rev-vdW-DF2 run on reaction Ta(N(CH3)2)5(g) + 3 Al(C2H5)3(g) → Al3Ta(s) + 5 CH3NCH2(g) + 9/2 C2H4(g) + 9/2 C2H6(g) + 5/2 H2(g) (remark: this method missed its lab check, putting depositions too far uphill) finished: reaction energy without zero-point or thermal corrections = 6.35 eV, ΔG_rxn (200 °C, each gas at 1 bar) = -2.88 eV, ΔG_rxn (300 °C, each gas at 1 bar) = -4.57 eV, ΔG_rxn (400 °C, each gas at 1 bar) = -6.24 eV
r2SCAN+rVV10 run on methylated amorphous SiO2 with 2.8 Si-CH3/nm² and 1.4 OH/nm² (model of SiOCH), methanethiol adsorbed, 1.45 nm² cell (remark: one patch of a glass that a learned potential made; the slab may have a lower form) finished: μ_cell(after adsorption) − μ_cell(before adsorption), positive for the positive end outward = 0.02 e Å, zero-point energy correction to the adsorption energy = 0.04 eV, ΔS_ads^harm at 250 °C, 1 bar = -139 J/(mol K)
r2SCAN+rVV10 run on hafnium-doped wurtzite Al0.67Sc0.33N (12.5% of the cation sites) with 4.17% compensating cation vacancies, stress-free, one quasi-random Al24Sc16Hf6N48 cell finished: crystal density = 4.528 g/cm3, ω_eff,⊥ of the polar phonons (⊥ c) = 591 cm-1, effective polar phonon frequency for E ∥ c = 388 cm-1
RPBE//rev-vdW-DF2 run on CH3C(CH2)CH2 on the (110) surface of molybdenum (remark: the same calculation in rev-vdW-DF2 missed its lab check) finished: formation energy relative to CH4(g) and H2(g) = 3.14 eV